Compound & Space group & System & Theory & Lowest optical-branch frequency at the BZ center (negative for an imaginary mode) [cm^-1] \\
\hline
TaIr & P4/mmm & ε_[100] = +1%, uniaxial & DFT (LDA) & 128.3 \\